At the RPBE on rescaled r2SCAN geometries level, brittle cleavage along a (111) sheet of In solutes occupying Al lattice sites in aluminum in Fm-3m (In areal density 3.63 nm⁻², i.e. 1 per 4 in-plane primitive cells, uncharged cell, interlayer spacing 2.30 Å at the cut) (remark: not checked against measurements) shows a change in the rigid work of separation per In atom (from the pure crystal's) of -0.58 eV, a peak traction (in rigid separation, estimated at r2SCAN's peak opening) of 8.40 GPa and a relative change in the peak traction (from the pure crystal's, estimated at r2SCAN's peak opening) of -22.3 %.